Crystal; Space group; System; Functional; Result
B2CV6; R-3; -; LDA; DOS within ~0.4 eV of EF 0.806 states/eV per atom
Sc2MnRh3 (10-10) surface; P-3m1; 11.5 Å thick layer; r²SCAN; E_surf 2.07 J/m²